Co3Cu2 (R-3m) by HISS -> mean density of states in a window of roughly ±0.2 eV centred on EF 0.218 states/eV per atom, degree of spin polarisation around EF -7.94 %, largest atomic spin magnetic moment 2.191 Bohr magnetons
HgCd2SnS4 (Cmmm) by TASK -> mean density of states in a window of roughly ±0.2 eV centred on EF 0.189 states/eV per atom
PtCuNi (P3m1) by r²SCAN+rVV10 -> mean density of states in a window of roughly ±0.2 eV centred on EF 0.778 states/eV per atom, degree of spin polarisation around EF -49.64 %, largest atomic spin magnetic moment 1.023 Bohr magnetons
HfV2SiC4 (P3m1), at 8 gigapascals by DFT (r2SCAN) -> mean density of states in a window of roughly ±0.2 eV centred on EF 0.574 states/eV per atom
FeGe2 (I4/mcm) by DFT (r2SCAN) -> mean density of states in a window of roughly ±0.2 eV centred on EF 0.401 states/eV per atom, degree of spin polarisation around EF -8.19 %, largest atomic spin magnetic moment 1.965 Bohr magnetons; vs experiment: ordered moment 1 μB (for Fe, 4.2 K, approximate)
Fe3CoN4 (P-43m), biaxially strained by +1.5% in the (001) plane by OFR2 -> mean density of states in a window of roughly ±0.2 eV centred on EF 0.488 states/eV per atom, E_strained − E_unstrained 3.656 meV per atom, half-trace of the in-plane stress tensor (compression negative) 4.339 GPa
Hf5MoNi4 (P4/mmm) by hybrid DFT (HSE06) -> mean density of states in a window of roughly ±0.2 eV centred on EF 0.637 states/eV per atom
InPd6Te (P4/mmm), uniaxial [110] strain of -1% by MVS -> mean density of states in a window of roughly ±0.2 eV centred on EF 0.439 states/eV per atom
V3N (P-6m2) by PBEsol+SOC -> mean density of states in a window of roughly ±0.2 eV centred on EF 1.073 states/eV per atom
VPtAl (P63/mmc) by AM05+SOC -> mean density of states in a window of roughly ±0.2 eV centred on EF 1.194 states/eV per atom, largest atomic spin magnetic moment 0.295 Bohr magnetons, highest atom-resolved orbital moment mL in absolute value 0.012 Bohr magnetons
Rh2CoNiAl4 (P4/mmm) by DFT (LDA) -> mean density of states in a window of roughly ±0.2 eV centred on EF 0.415 states/eV per atom
Lu3ScGe4 (Cm) by r²SCAN+rVV10 -> mean density of states in a window of roughly ±0.2 eV centred on EF 0.408 states/eV per atom
NbHf2SiC4 (P3m1) by SCAN -> mean density of states in a window of roughly ±0.2 eV centred on EF 0.402 states/eV per atom
Hf4AuGeC2 (P-6m2) by DFT (LDA) -> mean density of states in a window of roughly ±0.2 eV centred on EF 0.444 states/eV per atom
LiYbPb (P-6m2) by DFT (r2SCAN) -> mean density of states in a window of roughly ±0.2 eV centred on EF 0.329 states/eV per atom
LaRu2Si (Cmcm), at 8 gigapascals by DFT (PBEsol) -> mean density of states in a window of roughly ±0.2 eV centred on EF 0.627 states/eV per atom
Hf3Rh2PdAl3 (P-62m) by mBEEF -> mean density of states in a window of roughly ±0.2 eV centred on EF 0.456 states/eV per atom
TiNi4Al5 (P4/mmm), -2% biaxial strain in the (001) plane by HSE12 -> mean density of states in a window of roughly ±0.2 eV centred on EF 0.253 states/eV per atom
ScAlGe (Cmcm) by MS1 -> mean density of states in a window of roughly ±0.2 eV centred on EF 0.295 states/eV per atom
Ti2CoRuSi2 (R3m) by DFT (r2SCAN) -> mean density of states in a window of roughly ±0.2 eV centred on EF 0.610 states/eV per atom
Ir2Al3 (I4/mmm), on the lattice of Co2Al3 by TM -> mean density of states in a window of roughly ±0.2 eV centred on EF 0.566 states/eV per atom
Ni3Cd (I4/mmm) by DFT (r2SCAN) -> mean density of states in a window of roughly ±0.2 eV centred on EF 0.779 states/eV per atom, degree of spin polarisation around EF -53.17 %, largest atomic spin magnetic moment 0.538 Bohr magnetons
MoIr2Co (Cmcm), biaxially strained by +1.5% in the (001) plane by SG4 -> mean density of states in a window of roughly ±0.2 eV centred on EF 0.879 states/eV per atom, E_strained − E_unstrained 11.65 meV per atom, half-trace of the in-plane stress tensor (compression negative) 9.155 GPa
Ga3AlPSb3 (R3m), biaxially strained by +1% in the (0001) plane by hybrid DFT (HSE06) -> mean density of states in a window of roughly ±0.2 eV centred on EF 0.021 states/eV per atom
Ti6GaN (R-3) by SCAN+rVV10 -> mean density of states in a window of roughly ±0.2 eV centred on EF 0.852 states/eV per atom
UIrGa5 (P4/mmm) by DFT (r2SCAN) -> mean density of states in a window of roughly ±0.2 eV centred on EF 0.406 states/eV per atom
Cr6SnP (Pm-3) by HSEsol -> mean density of states in a window of roughly ±0.2 eV centred on EF 0.531 states/eV per atom
IrCu2Al4 (Cmmm), at 3 GPa by DFT (r2SCAN) -> mean density of states in a window of roughly ±0.2 eV centred on EF 0.224 states/eV per atom
RuRh4Ni5 (P3m1) by AM05 -> mean density of states in a window of roughly ±0.2 eV centred on EF 1.689 states/eV per atom, degree of spin polarisation around EF -34.49 %, largest atomic spin magnetic moment 0.747 Bohr magnetons
β-molybdenum digermanide (I4/mmm), +3% axial strain along [100] at fixed cross-section by vdW-DF-cx -> mean density of states in a window of roughly ±0.2 eV centred on EF 0.257 states/eV per atom, Fermi-surface average of vF 3.749 10⁵ m/s, E_strained − E_unstrained 12.77 meV per atom, σ (uniaxial, tension positive) 8.764 GPa
La2SbBr2 (P-3m1) by HSE06+D3(BJ) -> mean density of states in a window of roughly ±0.2 eV centred on EF 0.299 states/eV per atom
Zr2InN (P63/mmc), uniaxial [0001] strain of -0.5% by hybrid DFT (HSE06) -> mean density of states in a window of roughly ±0.2 eV centred on EF 0.343 states/eV per atom, E_strained − E_unstrained 0.155 meV per atom, σ (uniaxial, tension positive) -0.833 GPa